Calculated properties

| crystal | space group | case | theory | remark | result |
|---|---|---|---|---|---|
| CrB-type NbB | Cmcm | Ir at the Nb position (Ir_Nb), 1/14 substitution | MS-B86bl | - | density of states within about 0.4 eV of the Fermi level 0.322 states/eV per atom |
| stibnite Sb2S3 | Pnma | W at the Sb position (W_Sb) (5-fold site), 1/16 substitution | r²SCAN+rVV10 | - | lattice constant a 11.44 Å; lattice constant b 3.818 Å; lattice constant c 11.20 Å; mean distance from the doped site to its 5 nearest neighbours 2.449 Å; change in volume per atom -0.862 % |
| Al2InZn2(100) surface | I4/mmm | thickness t = 7.9 Å | HSE06 | doubtful: it includes the strain energy of another functional's geometry | surface energy 0.9 J/m2 |
| In2CdSeTe3 | P1 | neutral In-on-Se antisite (In_Se), supercell of 35 atoms | PBEsol | - | calculated gap between filled and empty levels 0.000 eV |
| GaInNAs(11-20) surface | R3m | thickness t = 5.6 Å | LDA | - | ionization potential 5.0 eV |
| Ga3Rh2Ru(10-10) surface | P-3m1 | thickness t = 3.7 Å | HSE06 | - | calculated band gap 0.0 eV |
| Ni2TiSc | P4/mmm | Pt at the Ni position (Pt_Ni), 25% Pt doping | r²SCAN | - | lattice constant a 3.055 Å; lattice constant c 6.519 Å; mean distance from the doped site to its 13 nearest neighbours 2.854 Å; change in volume per atom 4.378 % |
| ThSrBr6 | - | S at the Br position (S_Br) (next to 2 Th) in a sheet, 1/24 substitution | r²SCAN | doubtful | ionization potential 6.9 eV |
| TaSrF7(010) surface | P21/m | thickness t = 10.8 Å | r²SCAN+rVV10+SOC | - | electron affinity 3.7 eV |
| AuLaBaTe3 | P21/m | neutral missing Te atom (v_Te) (next to 2 Ba and 3 La), 24-atom cell, chemical potentials of the pure elements | HSE06 | doubtful: it includes the strain energy of another functional's geometry | formation energy 4.1 eV |
| MoWS2Se2 | - | N at the S position (N_S) (next to 2 Mo and 1 W) in a sheet, 1/12 substitution | SevenNet-0 (machine-learned potential) | - | substitution energy 2.0 eV |
| Sn2NbTaS4Se4 | P-1 | - | HSE12s | - | density of states within about 0.4 eV of the Fermi level 0.297 states/eV per atom |
| Cu2NaKTe2(11-20) surface | P-3m1 | thickness t = 8.8 Å | HISS | - | electron affinity 2.3 eV |
| stannite-type InZn2CuS4 | - | Hg at the Zn position (Hg_Zn), 1/8 substitution | PBEsol | - | substitution energy 1.3 eV |
| BaMgAu | P-6m2 | La substituting for Ba, 1 in 8 | vdW-DF3-opt2 | - | density of states within about 0.4 eV of the Fermi level 0.772 states/eV per atom |
| SrBaNH | Cm | - | MACE-MPA-0 (machine-learned potential) | - | shear modulus (Hill average) 16.82 GPa; Young's modulus (Hill average) 44.47 GPa; highest zone-centre vibration of the computed cell 645.6 cm⁻¹; energy of mixing from Ba2NH and Sr2NH in the P-3m1 structure 12.14 meV/atom; Poisson's ratio (Hill average) 0.322; longitudinal speed of sound in a polycrystal 3.794 km/s |
| Mn | Cmcm | neutral single vacancy (v_Mn) (11-fold site), 24-atom cell, chemical potentials of the pure elements | r²SCAN | doubtful | formation energy -2.6 eV |
| AgPd6Sb | P4/mmm | - | r²SCAN+rVV10 | - | density of states within about 0.4 eV of the Fermi level 0.735 states/eV per atom |
| AlIr2TiY | I-4m2 | neutral missing Y atom (v_Y), 25-atom cell, chemical potentials of the pure elements | optB88-vdW | doubtful: it includes the strain energy of another functional's geometry | formation energy 4.1 eV |
| RhInF6 | C2/m | two-dimensional (2D) nanosheet, 3-layer slab | rVV10 | - | electron effective mass 1.95 m_e |
| In3Y9N2 | P-3m1 | Sn at the In position (Sn_In) (site 2 of 2), 1/6 substitution | r²SCAN+rVV10 | - | density of states within about 0.4 eV of the Fermi level 0.713 states/eV per atom |
| Al3RhCa2 | P63/mmc | - | r²SCAN | - | calculated band gap 0.0 eV |
| Zn2OSe | I-42d | (110) surface, 5.4 Å film | r²SCAN | - | ionization potential 6.0 eV |
| Sr4Cu4Si3Ge5 | Cm | - | GAM | doubtful: it includes the strain energy of another functional's geometry | formation energy -0.1 eV/atom |
| NiCoB(010) surface | Fdd2 | thickness t = 4.6 Å | r²SCAN | doubtful: it includes the strain energy of another functional's geometry | surface energy 2.3 J/m2 |
| Ni3RhSi2(010) surface | Pmc21 | thickness t = 20.7 Å | r²SCAN | - | work function 4.6 eV |
| CdBa2H6 | I4/mmm | In at the Cd position (In_Cd), 1/5 substitution | r²SCAN | - | substitution energy 1.1 eV |
| GaNiV(11-20) surface | P63/mmc | thickness t = 4.1 Å | HSE06 | doubtful: it includes the strain energy of another functional's geometry | surface energy 1.8 J/m2 |
| In2Ni4LaCa | Pmm2 | neutral La-on-In antisite (La_In) (site 1 of 2), supercell of 32 atoms | LDA | - | density of states within about 0.4 eV of the Fermi level 0.746 states/eV per atom |
| Zr3Ge2SiN8 | Imm2 | Nb at the Zr position (Nb_Zr) (6-fold site), 1/6 substitution | SevenNet-l3i5 (machine-learned potential) | - | substitution energy 1.2 eV |
| In4N2PAs | P3m1 | neutral In vacancy (next to 3 N), 32-atom cell | MGGAC | - | density of states within about 0.4 eV of the Fermi level 0.296 states/eV per atom |
| AcLi3As2 | C2/m | - | PBEsol | - | shear modulus (Hill average) 38.75 GPa; Young's modulus (Hill average) 92.81 GPa; Poisson's ratio (Hill average) 0.198; longitudinal speed of sound in a polycrystal 4.309 km/s; transverse speed of sound in a polycrystal 2.645 km/s; elastic Debye temperature 320.9 K |